Simulation summary

[PBEsol ΔSCF on r2SCAN geometries] 4H-SiC (P63mc), Al on Si's site next to O on C's site, 4H polytype, charge +1, on the Si site with 4 C at 1.88 to 1.89 Å and the C site with 4 Si at 1.88 to 1.90 Å, atom: Al with 3 C at 1.94 Å and 1 O at 2.07 Å, part of the defect (remark: such values missed their lab check, which had only other elements): Al 2p binding energy minus that of aluminum substituting for silicon in charge state -1 = 1.76 eV
[PBEsol ΔSCF on r2SCAN geometries] alpha-aluminum oxide (R-3c, No. 167), Zr–Zr defect pair (Zr_Al–Zr_Al), charge -2, atom: Al with 6 O at 1.72 to 2.07 Å, 3.3 Å from the defect (remark: such values missed their lab check, which had only other elements): Al 2p XPS chemical shift relative to the defect-free host = -1.20 eV
[HSE06 ΔSCF on r2SCAN geometries] wurtzite AlN (P63mc), C on N's site next to Zr on Al's site, charge 0, atom: Al with 3 N at 1.90 Å and 1 C at 1.92 Å, 1.9 Å from the defect (remark: such values missed their lab check, which had only other elements): Al 2p XPS chemical shift relative to the defect-free host = -0.58 eV
[PBEsol ΔSCF on HSE06 geometries] GaN(0001) with an overlayer of Al2O3, Al atom (bonded to 1 H at 1.62 Å and 4 O at 1.86 to 1.91 Å; bonded to the added H; 4.3 Å into the amorphous Al2O3 from the interface at the Ga face (0001) of GaN) at interstitial H (charge -1; 5.2 Å into the amorphous Al2O3 from the interface at the Ga face (0001) of GaN) in a stack (remark: atoms' shifts narrowly missed their lab check; one small model of the interface; the glass has partly ordered; atoms move off their sites; the frozen core made Al's shifts 12% off in test molecules): Al 2p CLS vs. the same atom with the defect absent = -1.00 eV, initial-state Al 2p binding energy shift relative to the same atom in the defect-free structure = -0.78 eV, Al 2p chemical shift due to final-state effects, relative to the same atom in the defect-free system = -0.22 eV